Simulation summary

With r2SCAN, we obtain for orthorhombic ordered Mg₂Ga₀.₅Al₀.₅ [Amm2] a real part of the dielectric constant at a wavelength of 633 nm of -37 and an ε″(633 nm) of 23. With r2SCAN, we obtain for rhombohedral Ca₆Tc₂N₆H [R3̄] a magnetization of 0.028 T and an electron spin polarisation at ε_F of 6 %.